{"compound": "clean W(110)", "system": "reaction Hf(NO3)4 → HfN4O12* (with its ring open) at a full inhibitor layer of bis(dimethylamino)dimethylsilane (bound by SiMe2(NMe2)2 → SiC4H12N* + C2H6N*; 1.3 per nm²), supercell area 1.48 nm², p_gas = 10 Pa", "method": "transition-state theory on rev-vdW-DF2//r2SCAN+rVV10", "remark": "not checked against measurements; a product has no bond to the surface, and might desorb; other bonds change too; with estimated vibrations", "log10 of the reverse rate constant in s⁻¹ (250 °C)": -55.3}